First-principles data

bare Ru(0001), reaction Hf(NMe2)4 → Hf(NMe2)3* + NMe2* (Hf(NMe2)4 = tetrakis(dimethylamido)hafnium) at a full inhibitor layer of butanoic acid (bound by nPrCOOH → C4H7O2* + ½ H2; 6.3 per nm²), 1.57 nm² cell by r²SCAN+rVV10 (remark: not checked against measurements; a structure isn't fully relaxed; a surface atom is drawn up, over an unknown barrier; from a constrained structure, not a true saddle; the inhibitors move aside, over an unknown barrier) => transition-state energy (relative to the separated reactants) 6.93 eV, activation barrier (from the adsorbed state) 7.50 eV, shift of the transition-state energy by the inhibitor (inhibited less uninhibited surface, each at its best site) 10.12 eV
bare tungsten(110), reaction Hf(NMe2)4 → Hf(NMe2)3* + NMe2* (Hf(NMe2)4 = tetrakis(dimethylamido)hafnium) at a full inhibitor layer of butylphosphonic acid (bound by BuPO3H2 → PC4H10O3* + ½ H2; 5.4 per nm²), 1.48 nm² periodic slab model by optB88-vdW//r²SCAN+rVV10 (remark: not checked against measurements; a structure isn't fully relaxed; a surface atom is drawn up, over an unknown barrier; from a constrained structure, not a true saddle; its electronic state is in doubt; the inhibitors move aside, over an unknown barrier) => transition-state energy (relative to the separated reactants) 10.54 eV, activation barrier (from the adsorbed state) 11.52 eV, shift of the transition-state energy by the inhibitor (inhibited less uninhibited surface, each at its best site) 13.51 eV
a-Si₃N₄ with 4.3 NH₂/nm² and 4.3 NH/nm², reaction N-H* + HfCl4 → N-HfCl3* + HCl at a full inhibitor layer of butanal (bound by butanal → C4H8O*; 0.9 per nm²), 1.16 nm² periodic slab model by r²SCAN+rVV10 (remark: not checked against measurements; from a constrained structure, not a true saddle; its edge-sharing tetrahedra may be unusually reactive; one patch of a glass that a learned potential made; the slab has a lower form) => transition-state energy (relative to the separated reactants) -1.22 eV, activation barrier (from the adsorbed state) 0.70 eV, shift of the transition-state energy by the inhibitor (inhibited less uninhibited surface, each at its best site) 0.07 eV
amorphous Al₂O₃ film surface with an areal OH density of 7.2/nm², reaction O-[C4H12NSi]* + WCl5 → O-WCl4* + [C4H12NSi]Cl at a full inhibitor layer of bis(dimethylamino)dimethylsilane (bound by SiMe2(NMe2)2 + H* → SiC4H12N* + C2H7N; 1.8 per nm²), 1.11 nm² periodic slab model by r²SCAN+rVV10 (remark: not checked against measurements; from a constrained structure, not a true saddle; one patch of a glass that a learned potential made; the slab has a lower form; the true top may be higher) => transition-state energy (relative to the separated reactants) -0.61 eV, activation barrier (from the adsorbed state) 0.36 eV
amorphous SiO₂ film surface with an areal OH density of 4.1/nm², reaction Ru(tmm)(CO)3 → Ru(tmm)(CO)2* + CO (Ru(tmm)(CO)3 = tricarbonyl(trimethylenemethane)ruthenium) at a full inhibitor layer of butyl(dimethylamino)dimethylsilane (bound by SiMe2(nBu)(NMe2) + H* → SiC6H15* + C2H7N; 2.1 per nm²), less one molecule per cell,, 1.45 nm² periodic slab model by optB88-vdW//r²SCAN+rVV10 (remark: not checked against measurements; one patch of a glass that a learned potential made; the slab has a lower form) => transition-state energy (relative to the separated reactants) 0.83 eV, activation barrier (from the adsorbed state) 1.71 eV, shift of the transition-state energy by the inhibitor (inhibited less uninhibited surface, each at its best site) 0.13 eV, reaction energy (from the separated reactants to the adsorbed products) 0.60 eV, reaction energy (from the separated reactants to the separated products) 0.85 eV